Computed values

| compound | system | theory | remark | energy of the segregated solute minus that of the solute on a substitutional site in bulk CoSi2 [eV] |
|---|---|---|---|---|
| Cl substituting for Si at the Σ9 (221)[1-10] symmetric tilt grain boundary in fluorite CoSi2 | substituted for Si where the boundary is most open, one solute atom per 1.27 nm² of grain boundary | r²SCAN | not checked against measurements | -0.48 |
| Cl substituting for Co at the coincidence interface of Si-terminated CoSi2(111) with Ru(0001) | most open Co site, substitutional, solute density 1 per 0.86 nm², matching ratio 7:13 surface cells, θ = 5.2°, Ru strain of 2% and 2% | r²SCAN | not checked against measurements; an idealized interface, with no sites tried inside the Ru | -0.85 |
| Mn on a Si site at the Si-terminated CoSi2(111)/N-terminated wurtzite AlN(000-1) coincidence interface | substitutional solute on the Si sublattice at 0.8 Å from the interfacial plane, 1.10 nm² per solute, 9:13 supercell matching, rotation 13.9°, in-plane strain in AlN of 0.7% and 0.7% | r²SCAN | not checked against measurements; an idealized interface, with no sites tried inside the AlN | -1.27 |
| Cl replacing Si at the CoSi2(111)/Ta(110) coincidence interface (Si-terminated CoSi2, bcc Ta) | on the Si site 2.5 Å from the interface, 1 solute atom per 1.22 nm², 5:8 surface cell match, 24.7° rotation, Ta strained by 0.5% and -1.5% | r²SCAN | not checked against measurements; an idealized interface, with no sites tried inside the Ta | 0.22 |